Computed values

formula & space group & functional & remark & result \\
\hline
HfZr3Ge4 & Cm, no. 8 & rev-vdW-DF2 & doubtful: it includes the strain energy of another functional's geometry & energy of formation -0.7 eV/atom \\
MgHgSe2 & C2/m, no. 12 & SG4 & - & volume 24 Å³/atom \\
Ti3Pt3Ge2Si & I-4m2 & GGA-PBEsol & - & energy of formation -0.9 eV/atom \\
TaMoS3Te & P3m1, no. 156 & rVV10 & - & volume 21 Å³/atom \\